Computed values

Calculations on the SiF* + H* -> HF* + Si* step on the Ru(0001) slab with harmonic transition-state theory on rev-vdW-DF2 (remark: this method missed its lab check on barriers) yield a log10(k_f/s⁻¹) at 200 °C, per site at unit coverages of -11.4, a log10(k_f/s⁻¹) at 300 °C, per site at unit coverages of -7.1, a log10(k_f/s⁻¹) at 400 °C, per site at unit coverages of -4.0 and a lg(k_rev/s⁻¹) at 300 °C, site-normalised, unit coverages of 10.0. With harmonic transition-state theory on RPBE//rev-vdW-DF2, we obtain for the surface reaction CH2CHCCH2(ads) + O(ads) → CH2CHCCH(ads) + OH(ads) on Mo(110) (remark: a lower path, on which other bonds change too, may exist) a log10(k_f/s⁻¹) at 200 °C, per site at unit coverages of -2.7, a log10(k_f/s⁻¹) at 300 °C, per site at unit coverages of 0.2, a log10(k_f/s⁻¹) at 400 °C, per site at unit coverages of 2.2 and a lg(k_rev/s⁻¹) at 300 °C, site-normalised, unit coverages of 3.7.